{"formula": "PrY3S6", "sg": "P21/m", "case": "temperature: 300", "xc": "HSE06", "κL along c at 300 K (HSE06, phonon BTE) [W/mK]": 3.19}
{"formula": "CuInSeS", "sg": "I212121", "case": "temperature: 300", "xc": "HSE06", "κL along c at 300 K (HSE06, phonon BTE) [W/mK]": 5.72}
{"formula": "KSrNb2O6F", "sg": "Ima2", "case": "temperature: 300", "xc": "HSE06", "κL along c at 300 K (HSE06, phonon BTE) [W/mK]": 1.71}
{"formula": "Ga2SiSe", "sg": "I-42d", "case": "temperature: 300", "xc": "HSE06", "κL along c at 300 K (HSE06, phonon BTE) [W/mK]": 9.96}
{"formula": "Mg2ZnAs2", "sg": "P3m1", "case": "temperature: 300", "xc": "HSE06", "κL along c at 300 K (HSE06, phonon BTE) [W/mK]": 1.21}
{"formula": "hexagonal YInO3", "sg": "P63cm", "case": "temperature: 300", "xc": "HSE06", "κL along c at 300 K (HSE06, phonon BTE) [W/mK]": 12.17}
{"formula": "Cd3Te2S", "sg": "Cmc21", "case": "temperature: 300", "xc": "HSE06", "κL along c at 300 K (HSE06, phonon BTE) [W/mK]": 4.68}
{"formula": "alpha-Hg2MoO4", "case": "temperature: 300", "xc": "HSE06+D3", "κL along c at 300 K (HSE06, phonon BTE) [W/mK]": 2.14}